Si3N4 on Si(001), N atom (bonded to 4 Si at 1.78 to 1.98 Å; 3.0 Å from the defect's centre; 1.8 Å into the amorphous Si3N4 from the interface) at an N vacancy (charge 0; spin moment 1 μB; 3.3 Å into the amorphous Si3N4 from the interface) in a stack by HSE06 ΔSCF (remark: atoms' shifts narrowly missed their lab check; one small model of the interface; the mean of any spin-split line) -> core-level N 1s binding-energy shift (relative to the same atom without the defect) -0.12 eV
AlTi2C (P6_3/mmc, No. 194), ruthenium on the aluminum site by r2SCAN meta-GGA -> Bader charge of Ru -1.89 e, magnetic moment of Ru 0.12 μB, relaxation volume -5.4 Å³, shortest Ru-Ti distance 2.83 Å, shortest Ru-Al distance 2.97 Å
freestanding (011)-oriented HfO2 thin film 8 cation layers thick, cut from the ferroelectric orthorhombic Pca2_1 phase, c as the polar axis, uptake of 3 H2O per surface plus transfer of 1 H⁺ from the positive to the negative surface, cell area 37 Å² by r2SCAN+rVV10 (remark: not checked against measurements) -> mean cation Bader charge in cation layer 7 (counted from the polarization's positive face) 2.67 e, mean cation Bader charge in cation layer 8 (counted from the polarization's positive face) 2.65 e
zinc blende silicon carbide, chromium on the carbon site, Q = +1 e, N_unpaired = 3, Cr shifted off the lattice site (quasi-interstitial with adjacent vacancy), free-carrier scattering omitted, N_defect = 1 x 10^20 cm^-3 by PBEsol (partly with r2SCAN force constants) + T-matrix and Boltzmann transport (remark: the same calculation in r2SCAN missed its lab check on dopants that give free carriers; the defect's scattering is probably a little low; leaves out scattering by the defect's spin or reorientation; may not be converged in the phonon mesh) -> lattice thermal conductivity at 300 K (with only the defect's force-constant change) 155 W/(m K)
Pt2MgCa2 (Immm, No. 71) by RPBE + Boltzmann transport (remark: the same calculation in r2SCAN missed its lab check) -> phonon-limited resistivity at 673 K (along a) 18.8 μΩ cm, phonon-limited resistivity at 673 K (along b) 17.7 μΩ cm, phonon-limited resistivity at 673 K (along c) 27.9 μΩ cm, phonon-limited resistivity at 673 K (averaged over directions) 20.6 μΩ cm
Si-Si bond cleavage in Si(SiH3)3-SiH3 (a cluster model of silicon) by OH⁻ in aqueous solution, reactants plus 3 explicit H2O, etchant conc. 1 M, direct non-adduct route by PBE0-D3(BJ)/SMD//B3LYP-D4 (remark: this method missed its lab check) -> Gibbs energy barrier at 25 °C (largest rise from the reactants or any minimum reached first) 73.9 kJ/mol, log10 of the Eyring rate per bond in s⁻¹ (25 °C, 1 mol/L of etchant) -0.1
β-gallium oxide, magnesium on the gallium site, charge 0, spin 1/2, on the Ga site with 6 O at a mean 2.00 Å, about C1 symmetry, nucleus: O with 2 Ga at 1.92 to 2.09 Å and 1 Mg at 2.15 Å, with the most spin by r2SCAN on HSE06 geometries (remark: in a test radical the isotropic part was over 25% off the all-electron value) -> isotropic ¹⁷O hyperfine coupling a -88.6 MHz, axial ¹⁷O hyperfine coupling b (A∥ = a + 2b) -108 MHz
self-trapped-hole peroxide state (q = +2) in low-density amorphous InGaZnO4 (ρ = 4.75 g/cm³), mean of sites at the valence band edge, Fermi level at the conduction band edge, with respect to the perfect film by r2SCAN meta-GGA (remark: a learned potential made the glass; not checked against measurements, and a related check on crystals missed) -> formation energy (charge +2) 3.48 eV